Computed values

Task: estimate the transition-state theory on rev-vdW-DF2//r2SCAN+rVV10 result for the reaction Mo(MeCp)(CO)2(NO) → Mo(MeCp)(CO)(NO)* + CO (Mo(MeCp)(CO)2(NO) = dicarbonyl(methylcyclopentadienyl)(nitrosyl)molybdenum) at a full inhibitor layer of bis(dimethylamino)dimethylsilane (bound by SiMe2(NMe2)2 + H* → SiC4H12N* + C2H7N; 2.1 per nm²) on a-SiO2 with a surface OH coverage of 4.1 per nm² (surface cell area 1.45 nm², p = 10 Pa) (remark: not checked against measurements; an unconfirmed saddle; one patch of a glass that a learned potential made; the slab has a lower form; with estimated vibrations).
Answer: log10 of the rate constant of the reaction from the adsorbed state in s⁻¹ (250 °C) -10.5

Task: estimate the transition-state theory on ωB97M-V//r2SCAN+rVV10 result for the reaction Cl* + Si3H8 → SiH3* + SiH2(SiH3)Cl on Si0.5Ge0.5(100)-(2×1), with one Cl on each dimer atom (1.22 nm² cell, gas at 10 Pa) (remark: r2SCAN+rVV10 missed its lab check on sticking probabilities; a lower path may exist; one random arrangement of the alloy; with estimated vibrations).
Answer: log10 of the rate constant of the reaction from the adsorbed state in s⁻¹ (250 °C) -8.3

Task: estimate the transition-state theory on optB88-vdW//r2SCAN+rVV10 result for the reaction MoO2(acac)* + H2 → MoHO(OH)(acac)* on amorphous Si3N4 with 4.3 NH2 and 4.3 NH per nm², carrying the product of N-H* + MoO2(acac)2 → N-MoO2(acac)* + Hacac (surface cell area 2.33 nm², p = 10 Pa) (remark: not checked against measurements; its edge-sharing tetrahedra may be unusually reactive; one patch of a glass that a learned potential made; the precursor's own reaction is doubtful; the reference surface relaxed to a lower form; the slab has a lower form; with estimated vibrations).
Answer: log10 of the rate constant of the reaction from the adsorbed state in s⁻¹ (250 °C) -4.5

Q: What does transition-state theory on rev-vdW-DF2//r2SCAN+rVV10 give for the reaction Ru(tmm)(CO)3 → Ru(tmm)(CO)2* + CO* (Ru(tmm)(CO)3 = tricarbonyl(trimethylenemethane)ruthenium) at a full inhibitor layer of 1-hexyne (bound by BuCCH → C6H9* + ½ H2; 6.1 per nm²) on clean Cu(111) (surface cell area 1.48 nm², p = 10 Pa) (remark: not checked against measurements; a surface atom is drawn up, over an unknown barrier; from a constrained structure, not a true saddle; its electronic state is in doubt; with estimated vibrations)?
A: The log10 of the rate constant of the reaction from the adsorbed state in s⁻¹ (250 °C) is -19.5 and the log10 of the reaction probability per collision (250 °C) is -35.9.

Q: What does transition-state theory on optB88-vdW//r2SCAN+rVV10 give for the reaction hexyne → C6H9* + H* (by C-H scission; hexyne = 3-hexyne) on disordered RuO2 on Ru(0001) with an OH density of 3.8 nm⁻² (ruthenium native-oxide model) (surface cell area 1.57 nm², p = 10 Pa) (remark: r2SCAN+rVV10 missed its lab check on sticking probabilities; its electronic state is in doubt; one patch of a glass that a learned potential made; with estimated vibrations)?
A: The log10 of the rate constant of the reaction from the adsorbed state in s⁻¹ (250 °C) is 2.3.

Q: What does transition-state theory on rev-vdW-DF2//r2SCAN+rVV10 give for the reaction Mo(NtBu)2(NMe2)2 → Mo(NtBu)2(NMe2)* + NMe2* (Mo(NtBu)2(NMe2)2 = bis(tert-butylimido)bis(dimethylamido)molybdenum) on clean Co(0001) (surface cell area 1.47 nm², p = 10 Pa) (remark: this method missed its lab check on sticking probabilities; from a constrained structure, not a true saddle; with estimated vibrations)?
A: The log10 of the rate constant of the reaction from the adsorbed state in s⁻¹ (250 °C) is 11.3.

Task: estimate the transition-state theory on optB88-vdW//r2SCAN+rVV10 result for the reaction MoO2Cl2 → MoOCl2* + O* at a full inhibitor layer of butanethiol (bound by BuSH → C4H9S* + ½ H2; 6.1 per nm²) on bare W(110) (1.48 nm² cell, gas at 10 Pa) (remark: not checked against measurements; from a constrained structure, not a true saddle; the adsorbed precursor is ionized, so this holds only at about one per cell; the inhibitors move aside, over an unknown barrier; the top may be a constrained point on the way into the layer; with estimated vibrations).
Answer: log10 of the rate constant of the reaction from the adsorbed state in s⁻¹ (400 °C) -9.9

Q: What does transition-state theory on rev-vdW-DF2//r2SCAN+rVV10 give for the reaction MoCl5 → MoCl4* + Cl* at a full inhibitor layer of aniline (bound by aniline + OH* → C6H6N* + H2O; 4.9 per nm²) on wurtzite ZnO(0001) surface hydroxylated with 5.6 OH/nm² at bridging sites (surface cell area 1.44 nm², p = 10 Pa) (remark: not checked against measurements; a structure isn't fully relaxed; from a constrained structure, not a true saddle; the adsorbed precursor is ionized, so this holds only at about one per cell; the polar slab has an unscreened field; with estimated vibrations)?
A: The log10 of the rate constant of the reaction from the adsorbed state in s⁻¹ (400 °C) is -41.1.

Q: What does transition-state theory on optB88-vdW//r2SCAN+rVV10 give for the reaction O-H* + Hf(NMe2)4 → O-Hf(NMe2)3* + HNMe2 (Hf(NMe2)4 = tetrakis(dimethylamido)hafnium) at a full inhibitor layer of 1-octanethiol (bound by OctSH + OH* → C8H17S* + H2O; 4.2 per nm²) on a-HfO2 with a surface OH coverage of 6.7 per nm² (surface cell area 1.19 nm², p = 10 Pa) (remark: not checked against measurements; from a constrained structure, not a true saddle; one patch of a glass that a learned potential made; with estimated vibrations)?
A: The log10 of the rate constant of the reaction from the adsorbed state in s⁻¹ (250 °C) is -42.5.

Task: estimate the transition-state theory on optB88-vdW//r2SCAN+rVV10 result for the reaction Ru(C6H6)(chd·H)* + H2 → RuH(C6H6)* + chd·H2 on amorphous MoO3 with 4.1 OH per nm² (a model of molybdenum's native oxide), carrying the product of O-H* + Ru(C6H6)(chd) → O-Ru(C6H6)(chd·H)* (surface cell area 1.46 nm², p = 10 Pa) (remark: not checked against measurements; a lower path may exist; one patch of a glass that a learned potential made; the precursor's own reaction is doubtful; with estimated vibrations).
Answer: log10 of the rate constant of the reaction from the adsorbed state in s⁻¹ (250 °C) -4.4

Task: estimate the transition-state theory on optB88-vdW//r2SCAN+rVV10 result for the reaction [C6H12BO2]* + Ru(EtCp)2 → EtCp* + [C6H12BO2]Ru(EtCp)* (Ru(EtCp)2 = bis(ethylcyclopentadienyl)ruthenium) at a full inhibitor layer of pinacolborane (bound by HBpin → BC6H12O2* + ½ H2; 2.5 per nm²) on clean Ru(0001) (surface cell area 1.57 nm², p = 10 Pa) (remark: not checked against measurements; from a constrained structure, not a true saddle; with estimated vibrations).
Answer: log10 of the rate constant of the reaction from the adsorbed state in s⁻¹ (250 °C) -47.4

Task: estimate the transition-state theory on optB88-vdW//r2SCAN+rVV10 result for the reaction Ru(EtCp)(NC4H4) → Ru(NC4H4)* + EtCp* (Ru(EtCp)(NC4H4) = (ethylcyclopentadienyl)(pyrrolyl)ruthenium) on TiN(100) (clean surface) (surface cell area 1.16 nm², p = 10 Pa) (remark: r2SCAN+rVV10 missed its lab check on sticking probabilities; a lower, reacted state exists; crowded by its periodic images; with estimated vibrations).
Answer: log10 of the rate constant of the reaction from the adsorbed state in s⁻¹ (250 °C) -0.8

Task: estimate the transition-state theory on HSE06-D3(BJ)//r2SCAN+rVV10 result for the reaction N-H* + Ru(EtCp)2 → N-Ru(EtCp)* + EtCpH (Ru(EtCp)2 = bis(ethylcyclopentadienyl)ruthenium) at a full inhibitor layer of butanethiol (bound by BuSH + NH2* → C4H9S* + NH3; 3.4 per nm²), less one molecule per cell, on Si(100)-(2×1), with one NH2 and one H on each dimer, and every NH2 on the same side of the row (1.18 nm² cell, gas at 10 Pa) (remark: not checked against measurements; crowded by its periodic images; with estimated vibrations).
Answer: log10 of the rate constant of the reaction from the adsorbed state in s⁻¹ (250 °C) -23.9

Task: estimate the transition-state theory on optB88-vdW//r2SCAN+rVV10 result for the reaction MoO2Cl2 → MoOCl2* + O* on Mo(110), with half a layer of O in threefold hollows (2×1) (1.12 nm² cell, gas at 10 Pa) (remark: r2SCAN+rVV10 missed its lab check on sticking probabilities; a bond of the adsorbed molecule is much longer than in the gas; a higher saddle may lie on the way; with estimated vibrations).
Answer: log10 of the rate constant of the reaction from the adsorbed state in s⁻¹ (250 °C) 9.5

Task: estimate the transition-state theory on optB88-vdW//r2SCAN+rVV10 result for the reaction Ru(dmbd)(CO)3 → C9H9O3Ru* + H* (by C-H scission; Ru(dmbd)(CO)3 = tricarbonyl(2,3-dimethylbutadiene)ruthenium) on NiAl(110) (clean surface) (surface cell area 0.92 nm², p = 10 Pa) (remark: r2SCAN+rVV10 missed its lab check on sticking probabilities; other bonds change too; the adsorbed molecule has a nearly broken bond; with estimated vibrations).
Answer: log10 of the rate constant of the reaction from the adsorbed state in s⁻¹ (250 °C) 2.4

Q: What does transition-state theory on optB88-vdW//r2SCAN+rVV10 give for the reaction Si-H* + Hf(OtBu)4 → Si-OtBu* + HfH(OtBu)3 (Hf(OtBu)4 = tetrakis(tert-butoxo)hafnium) on 4H-SiC(0001):H (one Si–H bond per topmost Si) (surface cell area 1.56 nm², p = 10 Pa) (remark: r2SCAN+rVV10 missed its lab check on sticking probabilities; a lower path may exist; on the hexagonally stacked one of this polytype's two terraces; with estimated vibrations)?
A: The log10 of the rate constant of the reaction from the adsorbed state in s⁻¹ (250 °C) is -19.0.

Task: estimate the transition-state theory on rev-vdW-DF2//r2SCAN+rVV10 result for the reaction HfCl4 → HfCl3* + Cl* at a full inhibitor layer of aniline (bound by aniline → C6H6N* + H*; 2.7 per nm²) on bare a-Al2O3 (surface cell area 1.11 nm², p = 10 Pa) (remark: not checked against measurements; one patch of a glass that a learned potential made; with estimated vibrations).
Answer: log10 of the rate constant of the reaction from the adsorbed state in s⁻¹ (250 °C) -5.9

Q: What does transition-state theory on rev-vdW-DF2//r2SCAN+rVV10 give for the reaction Ru(tmm)(CO)3 → Ru(tmm)(CO)2* + CO (Ru(tmm)(CO)3 = tricarbonyl(trimethylenemethane)ruthenium) at a full inhibitor layer of butanethiol (bound by BuSH + OH* → C4H9S* + H2O; 5.7 per nm²), less one molecule per cell, on OH-terminated wz-CoO(0001), 5.7 bridge-bonded OH per nm², a model for cobalt's native oxide (surface cell area 1.40 nm², p = 10 Pa) (remark: not checked against measurements; a higher saddle may lie on the way; this method nearly closes the oxide's gap; with estimated vibrations)?
A: The log10 of the rate constant of the reaction from the adsorbed state in s⁻¹ (250 °C) is -20.6.

Q: What does transition-state theory on rev-vdW-DF2//r2SCAN+rVV10 give for the reaction Ru(C5H5)(CO)2* + H2 → RuH(CO)2* + CpH on amorphous Ta2O5 (4.7 OH/nm²) after O-H* + RuCpEt(CO)2 → O-Ru(C5H5)(CO)2* + C2H6 (surface cell area 1.27 nm², p = 10 Pa) (remark: not checked against measurements; a higher saddle may lie on the way; one patch of a glass that a learned potential made; the slab has a lower form)?
A: The log10 of the rate constant of the reaction from the adsorbed state in s⁻¹ (250 °C) is -1.9.

Task: estimate the transition-state theory on rev-vdW-DF2//r2SCAN+rVV10 result for the reaction Ru(acac)3 → C15H20O6Ru* + H* (by C-H scission, on the surface's metal atoms; Ru(acac)3 = tris(acetylacetonato)ruthenium) on clean distorted cubic-phase TaN(100) (surface cell area 1.54 nm², p = 10 Pa) (remark: this method missed its lab check on sticking probabilities; crowded by its periodic images; its electronic state is in doubt; the adsorbed molecule has a nearly broken bond; the ideal slab's distortion is peculiar to this cell; with estimated vibrations).
Answer: log10 of the rate constant of the reaction from the adsorbed state in s⁻¹ (250 °C) 6.2

Q: What does transition-state theory on r2SCAN+rVV10 give for the reaction MoCl5 → MoCl4* + Cl* at a full inhibitor layer of butylphosphonic acid (bound by BuPO3H2 + OH* → PC4H10O3* + H2O; 1.4 per nm²) on OH-terminated a-WO3 (4.1 OH/nm²) as a model for tungsten native oxide (surface cell area 1.46 nm², p = 10 Pa) (remark: not checked against measurements; from a constrained structure, not a true saddle; one patch of a glass that a learned potential made; the top may be a constrained point on the way into the layer; with estimated vibrations)?
A: The log10 of the rate constant of the reaction from the adsorbed state in s⁻¹ (400 °C) is 8.5.